Calculations on α-quartz silicon(IV) oxide (element: Si, hole: whole) with r2SCAN meta-GGA yield a distance of the first peak above the first inflection of 0.5 eV.